{"compound": "interstitial H in amorphous In-Ga oxide (In:Ga = 3:1)", "system": "mean over 17 sites with 2 In around the site", "method": "HSE06 hybrid DFT", "remark": "a learned potential made the glass; probably too shallow; leaves out levels buried in the valence band; some of its traps are shallow in r2SCAN, and may ionise in a larger cell", "occupied Kohn-Sham level of H relative to the CBM, charge state -1 [eV]": -1.71}